{"compound": "La6SiC2I6", "space_group": "C2/m", "method": "rev-vdW-DF2", "theoretical energy band gap [eV]": 0.38}
{"compound": "chromium disulfide", "space_group": "Fmm2", "system": "with the lattice vectors of VS₂", "method": "rev-vdW-DF2", "theoretical energy band gap [eV]": 0.00}
{"compound": "Sb₂AsTe", "space_group": "C2/m", "system": "shear strain of +1.5% between the [010] and [100] directions", "method": "DFT-r2SCAN", "theoretical energy band gap [eV]": 0.00}
{"compound": "Hf2ZrSnS8", "space_group": "P1", "system": "at 1 GPa", "method": "evGW@r²SCAN", "theoretical energy band gap [eV]": 1.63}
{"compound": "barium strontium lead telluride (BaSrPb₂Te₄)", "space_group": "P2/m", "method": "DFT-PBEsol", "theoretical energy band gap [eV]": 1.49}
{"compound": "Cu-Co-Al compound Cu₂CoAl₂", "space_group": "I4/mmm", "method": "DFT-HSE06", "theoretical energy band gap [eV]": 0.00}
{"compound": "In₄Al₂P₅As", "space_group": "P3m1", "system": "under biaxial strain of +1.6% in the (0001) plane", "method": "DFT-HSE06", "theoretical energy band gap [eV]": 1.53}
{"compound": "C₁₀H₂₄N₂O₄", "space_group": "C2/m", "method": "HSE06+D3(BJ)", "theoretical energy band gap [eV]": 5.31}
{"compound": "Na₂CoF₂Cl₂", "space_group": "C2/m", "system": "↑↓↑↓ spin order", "method": "DFT-HSE06", "remark": "doubtful", "theoretical energy band gap [eV]": 4.69}
{"compound": "Ag8Cd", "space_group": "I4/mmm", "method": "DFT-HSE06", "theoretical energy band gap [eV]": 0.00}
{"compound": "AlB₃As₄", "space_group": "R3m", "method": "DFT-HSE06", "theoretical energy band gap [eV]": 0.68}
{"compound": "aluminum selenide", "space_group": "Pna2₁", "method": "GW (G0W0 from r²SCAN)", "theoretical energy band gap [eV]": 2.08, "experiment": "Al2Se3 (α): band gap 3.1 eV"}
{"compound": "Si4Ge7C5", "space_group": "Pm", "method": "DFT-HSE06", "theoretical energy band gap [eV]": 0.00}
{"compound": "SbGaO₂Se", "space_group": "P4mm", "system": "(001) biaxial strain, ε_∥ = +1.5%, ε_⊥ = 0", "method": "DFT-PBEsol", "theoretical energy band gap [eV]": 0.39}
{"compound": "Sc₄SbTe₄", "space_group": "I4/m", "method": "DFT-PBEsol", "theoretical energy band gap [eV]": 0.00}
{"compound": "manganese niobium oxide (MnNbO₃)", "space_group": "R3̄c", "system": "treated as non-magnetic", "method": "BEEF-vdW", "theoretical energy band gap [eV]": 0.00}